DFT results

## Nb3W2Mo (P2/m), +2.25% uniaxial strain along [001], other dimensions held
GGA-PBEsol results
lowest optical phonon at the zone centre (negative if imaginary): 103.9 cm⁻¹

## MoAlN2 (P3m1)
LAK results
volume: 11 Å³/atom

## Fr4AgBr3 (Cmmm)
r2SCAN+SOC results
volume: 53 Å³/atom

## In5AlAs2Sb4 (P3m1), +1% biaxial strain in the (0001) plane
SCAN+rVV10 results
energy relative to the unstrained cell: 1.828 meV/atom
mean in-plane stress, positive in tension: 1.080 GPa

## ordered In0.75Ga0.25As (P-4m2)
r2SCAN meta-GGA results
energy of formation: -0.4 eV/atom

## delta-Pd2Al3, at 4.5 GPa
HSE06 hybrid DFT results
density of states within about 0.2 eV of the Fermi level: 0.200 states/eV per atom

## Ga2PSb (I-42d)
HSE06 hybrid DFT results
calculated band gap: 1.6 eV

## AuCu I, -2.4% uniaxial strain along [001]
r2SCAN meta-GGA results
remark: doubtful
mean Fermi velocity: 10.04 10⁵ m/s

## CdSnGeZnO4 (Pm), +3% shear strain between [010] and [001]
r2SCAN meta-GGA results
energy relative to the unstrained cell: 0.836 meV/atom
shear stress: 0.613 GPa

## Zr2TeSe (Imma)
r2SCAN+D3(BJ) results
calculated band gap: 0.0 eV

## Mo2Ru2CoIrSi6 (Fmm2), +3.6% shear strain between [010] and [001]
optB86b-vdW results
density of states within about 0.4 eV of the Fermi level: 0.440 states/eV per atom

## Hf3SnSe6Te2 (P2/m)
rVV10 results
energy of formation: -0.9 eV/atom

## CoPt7 (Fm-3m)
DFT-LDA results
remark: doubtful
net moment: 0.4 μB/atom

## MgVO3 (Cmcm), -0.8% biaxial strain in the (100) plane
DFT-LDA results
largest spin moment on one atom: 1.097 μB

## copper trifluoride (CuF3) (P6322)
r2SCAN meta-GGA results
lattice constant a: 4.692 Å
lattice constant c: 4.453 Å
density: 4.716 g/cm³
mean distance to the nearest neighbour: 1.882 Å

## Li3In (Fm-3m), at 3 GPa
HSE06 hybrid DFT results
volume: 17 Å³/atom

## PdPtNi2GeSi (P4mm), -1.6% uniaxial strain along [110]
GGA-PBEsol results
calculated band gap: 0.0 eV

## La2CrCoO6 (R-3)
GGA-PBEsol results
net moment: 0.3 μB/atom

## Si2SnGe (Cc)
HSEsol results
calculated band gap: 0.9 eV

## Bi2Ge2O7 (C2/m)
HSE06 hybrid DFT results
energy of formation: -1.5 eV/atom

## MgPtCuGa (F-43m)
PBEsol+SOC results
bulk modulus: 135 GPa

## HfCu2Si2 (I4/mmm)
MS0 results
energy of formation: -0.3 eV/atom

## SrYAgTe3 (Cmcm), on the lattice of BaYAgTe3
GGA-PBEsol results
remark: doubtful
mean electronic relative permittivity: 9.365
long-wavelength refractive index (mean over directions): 3.060

## Ag3ZrF7 (Cm)
r2SCAN meta-GGA results
remark: without LO-TO splitting
top optical phonon: 546 cm-1

## CoSn (P21/m), on the lattice of AuSn
r2SCAN meta-GGA results
density of states within about 0.2 eV of the Fermi level: 0.632 states/eV per atom
mean Fermi velocity: 4.712 10⁵ m/s
spin polarisation near the Fermi level: -34.94 %
largest spin moment on one atom: 1.903 μB

## CdGeBi2 (I-42d), on the lattice of CdPbBi2
GGA-PBEsol results
density of states within about 0.2 eV of the Fermi level: 0.200 states/eV per atom

## Pt3Cu2 (R-3m)
PET-OMat-S (machine-learned potential) results
remark: without LO-TO splitting
top optical phonon: 233 cm-1

## Be2SeTe (I-42d)
DFT-LDA results
remark: doubtful: it includes the strain energy of another functional's geometry
energy of formation: -0.6 eV/atom

## Ti3NbC2N2 (Pmm2)
r2SCAN-L results
calculated band gap: 0.0 eV

## Zn2Ge (Fm-3m), on the lattice of Zn2Si
PET-MAD-S 1.6 (machine-learned potential) results
lowest optical phonon at the zone centre (negative if imaginary): 147.7 cm⁻¹

## Cd2OSe (P3m1), at 1 GPa
r2SCAN meta-GGA results
volume: 22 Å³/atom

## fluorite thorium(IV) oxide, -1.5% uniaxial strain along [111]
HSE06 hybrid DFT results
calculated smallest direct gap: 6.252 eV
experiment: unstrained ThO2 (Fm-3m): band gap = 5.75 eV